clean Si0.75Ge0.25(001)-2×1, band of the Si-Si stretch of SiH bonded to two Cl and Si (mixed with the symmetric Si-Cl stretch of Cl bonded to Si; motion of the slab's own bonds; one mode per cell) at the reacting site after the step SiH2Cl2(g) → SiHCl2* + H* (at the two atoms of one dimer (bare Si and bare Si)), cell area 2.4 nm² by r²SCAN+rVV10 (remark: not checked against measurements; the product may have lower forms) -> surface-normal component of the infrared intensity per cell 5.8 km/mol
4H-silicon carbide, B_C–Va_Si pair, Si_h–C_k site pair, total magnetization 0 μ_B (q = +3) and 1 μ_B (q = +2) by HISS (remark: it has rearranged away from the named sites; the spin is unsure; may be a broken-symmetry spin state; one charge is never the lowest (negative U); such values missed their lab check) -> lattice relaxation energy in charge state +3, starting from the relaxed structure of charge state +2 0.48 eV, S_HR in charge state +3, from the geometry of charge state +2 7.3, effective phonon energy ħΩ in charge state +3, along the +3/+2 configuration coordinate 59 meV, lattice relaxation energy in charge state +2, starting from the relaxed structure of charge state +3 0.42 eV, S_HR in charge state +2, from the geometry of charge state +3 6.5, effective phonon energy ħΩ in charge state +2, along the +3/+2 configuration coordinate 57 meV
tetragonal CNTi2 (I41/amd), Fe_N, alloy with an ordered atomic arrangement by r2SCAN (remark: not checked against measurements) -> dissolution energy of Fe with bulk Fe and N2 as reference states 7.49 eV
β-phase Ga2O3(-201) with an amorphous Al2O3 overlayer, O atom (bonded to 1 Al at 1.78 Å and 2 Ga at 1.85 to 2.02 Å; 1.9 Å from the defect's centre; 0.7 Å into the amorphous Al2O3 from the interface) at an O vacancy (charge +2; 0.8 Å into the β-Ga2O3 from the interface) in a stack by HSE06 (remark: one small model of the interface; the glass has partly ordered; includes a wider rearrangement of the stack) -> q_O (IAO, ground state) -0.80 e
bare Ta(110) facet, reaction OMe* + H* → MeOH (ligand's removal by adsorbed hydrogen; following MeOH → OMe* + H*), 1.23 nm² surface cell by r²SCAN+rVV10 -> net Bader charge of the reacting O atom at the saddle point -1.23 e, net Bader charge of the reacting H atom at the saddle point 0.36 e
TS of the oxidative addition RhH(CO)3(g) + HF(g) → RhH2F(CO)3(g), on the S = 0 spin surface by ωB97X-D3(BJ) -> breaking F–H bond length 1.42 Å, Mayer bond order of the scissile fluorine–hydrogen bond 0.25, Rh-F distance (forming bond) 2.16 Å, MBO(Rh···F) for the bond being formed 0.41, Rh-H distance (forming bond) 1.61 Å, MBO(Rh···H) for the bond being formed 0.58
tetragonal BTO (P4mm), Pd_Ba by HSE06 (remark: the perfect host is probably unstable at 0 K) -> d_min(Pd–O), q = -1 2.17 Å, Pd dopant offset from the lattice site at q = -1 0.55 Å, d_min(Pd–O), q = -2 2.65 Å, Pd dopant offset from the lattice site at q = -2 0.49 Å
alpha-quartz germania (P3121), F_O–Y_Ge pair, charge 0, atom: F with 1 Ge at 1.82 Å and 1 Y at 2.21 Å, part of the defect by r2SCAN -> F Bader charge q (ground state) -0.77 e
cubic indium phosphide (F-43m), Fe_In at the (111) CTB, twinned by rotation, not reflection, net charge 0 by PBEsol on rescaled r²SCAN geometries (VASP) (remark: not checked against measurements) -> E_seg at the site nearest the fault plane, negative for binding -0.008 eV
transition state 2 for oxidative attack of aqueous HO2⁻ on the Si-Si bond of the Si model cluster Si(SiH3)(OH)2-SiH3, 4 further explicit waters, etchant at 1 mol/L, multistep oxidation; at this point: Si-O forms, Si-Si breaks, O-O breaks and H transfer by ωB97M-V/SMD//B3LYP-D4 -> Wiberg bond order (WBO) of the silicon–silicon bond to the leaving group 0.64, intrinsic atomic orbital partial charge on the central silicon atom 1.24 e, q_IAO(leaving Si) 0.26 e
wurtzite gallium nitride (P63mc), Ca_Ga–Cd_Ga pair, spin state with total moment 1 μB for defect charge -1 and 0 μB for defect charge -2, metastable form of the defect at charge -2 by HSE06 (remark: the pair isn't bound at some charges; such values missed their lab check) -> PL FWHM (0 K, electron capture, initial charge -1) 0.38 eV, emission FWHM at 0 K for hole capture in charge state -2 0.34 eV
gaseous TaF5(NMe3), name: pentafluoro(trimethylamine)tantalum by binary-encounter-Bethe (BEB) theory on G0W0 levels//ωB97X-D3(BJ) (remark: not checked against measurements) -> total electron ionization (EI) cross-section maximum 19.9 Å², electron energy at the ionization cross section maximum 98 eV